Simulation summary

[TaO(C2H4NO2)(OH)3]⁻(aq), octahedral, singlet, ligand bound by 1 O on N and 1 carbonyl O, protonated at amide N; ligand, in any protonation state: acetohydroxamate by B3LYP-D4/C-PCM with 12 explicit outer waters -> mean bond length from Ta to the ligand's O on N 2.129 Å, mean Ta–O(carbonyl) bond length 2.316 Å, mean distance from tantalum to its oxo oxygen atoms 1.794 Å, mean Ta–OH bond distance 2.000 Å, number of hydrogen bonds accepted from the solute by outer-shell water molecules 4, number of solute–outer water hydrogen bonds with the solute as acceptor 6
non-crystalline In-Ga oxide of metal composition In:Ga = 3:1, O atom (bonded to 3 In and 1 Ga; 3.99 Å from the defect) at interstitial H (charge +1; as a hydroxyl; nearest metals Ga at 2.5 Å, In at 2.5 Å, Ga at 2.7 Å, In at 2.7 Å and Ga at 3.0 Å) by r2SCAN (remark: such values missed their lab check; a learned potential made the glass; includes a lasting rearrangement of the glass) -> oxygen-17 quadrupolar coupling C_Q 2.36 MHz, EFG tensor asymmetry 0.47
reaction Zn(C2H5)(acac)* → Zn(acac)* + C2H5* on Co(0001), acac: acetylacetonate by harmonic transition-state theory on r2SCAN+rVV10//rev-vdW-DF2 (remark: the same calculation in rev-vdW-DF2 missed its lab check on barriers; a bond is so stretched that an adsorbate may be little more than its pieces) -> log10(kf/s⁻¹) at 200 °C 11.9, log10(kf/s⁻¹) at 300 °C 12.1, log10(kf/s⁻¹) at 400 °C 12.3
unpassivated (110) face of rutile-structured SnO2, ordered monolayer of the amine C4H11N (R-NH2 → RNH2*, R = butyl), 4.66 molecules per nm², 2 per cell by r2SCAN+rVV10 on rev-vdW-DF2 geometries (remark: not checked against measurements; sensitive to the slab's thickness; not every molecule is bonded to the surface) -> grafting energy per molecule from the vapour onto the ungrafted surface (favourable when negative) -1.66 eV
reaction Ru(acac)3* → Ru(acac)2* + acac* on Al-terminated RuAl(100) precovered with 11.2 H per nm², 1.61 nm² cell, acac: acetylacetonate by RPBE//rev-vdW-DF2 (remark: the clean surface's value is doubtful) -> transition-state energy relative to that on the clean surface, both referenced to the gas phase -1.80 eV
Al2MgO4 spinel (space group Fd-3m, no. 227), ruthenium in an interstitial position by DD-RSH-CAM (remark: a lower state may be missing; less sure for a partly filled d or f shell; a charge may not be stable; the host's gap may be too wide; this method missed its lab check) -> (0/+) CTL above the VBM 6.90 eV, (0/+) CTL below the CBM 2.34 eV, (−/0) CTL above the VBM 7.12 eV, (−/0) CTL below the CBM 2.12 eV
AlN in the flat-layer P6_3/mmc-type hexagonal structure (planarity imposed), with Ca on 16.7% and Ti on 16.7% of cation sites, clamped to the wurtzite phase's (0001) plane at +3% biaxial strain, one quasi-random Al32Ca8Ti8N48 cell by HSE06 on r2SCAN+rVV10 geometries (remark: not checked against measurements) -> energy relative to the wurtzite film 164.7 meV per formula unit
exchange reaction SiH2I2(g) + BCl3(g) → SiHClI2(g) + BHCl2(g) by PBE0-D3(BJ)//ωB97X-D3(BJ) (remark: not checked against measurements) -> molar reaction enthalpy ΔrH at T = 298 K -12.8 kJ mol⁻¹